First-principles data

Formula, Symmetry, Theory, Result
BiGa4Sb3, "P-43m, cubic", PBEsol, "near-Fermi-level density of states (DOS, window half-width ≈ 0.4 eV) 0.058 states/eV per atom; Γ-point frequency of the computational cell's topmost phonon branch 211.6 cm^-1; alloy formation enthalpy from the F-43m parent compounds GaSb and GaBi 5.386 meV per atom"
PdNiCo4Sc6, "I4/mmm, tetragonal", r2SCAN+rVV10, "near-Fermi-level density of states (DOS, window half-width ≈ 0.4 eV) 0.391 states/eV per atom; near-E_F spin polarization 33.69 %; max. atomic spin moment m_s 1.205 μ_B; alloy formation enthalpy from the P4/mmm parent compounds Sc3Co2Pd and Sc3Co2Ni 6.298 meV per atom"